Computed values

compound & symmetry & system & functional & remark & result \\
\hline
La3CuSnSe7 & P63 & - & HISS & - & calculated electronic band gap 2.6 eV \\
tetragonal LaCu2SnGe & I4mm, No. 107 & - & AM05 & - & N(E) within ~0.2 eV of EF 0.305 states/eV per atom \\
orthorhombic ZnPt2In & Pmm2, No. 25 & - & HSEsol & - & N(E) within ~0.2 eV of EF 0.231 states/eV per atom; avg. Fermi velocity vF 12.44 10⁵ m/s \\
tetragonal Ge2CSi5 & I-4, No. 82 & - & SCAN+rVV10 & - & E_mix (ref. Ge3Si5 and C3Si5, both I-42m) 57.81 meV atom⁻¹ \\
trigonal Rb3HCl2 & P-3m1, No. 164 & - & r2SCAN & doubtful & harmonic mean of the directional hole effective masses 7.540 mₑ \\
orthorhombic Sr2MgBi2 & Cmc2_1, No. 36 & - & PET-OMat-S (machine-learned potential) & - & incompressibility 26 GPa \\
Ra4BiP3H4 & R3m & - & PBEsol & - & incompressibility 29 GPa \\
orthorhombic Zr3HfN2 & Amm2, No. 38 & cell parameters taken from Zr3TiN2 & HSE06 & - & calculated electronic band gap 0.0 eV \\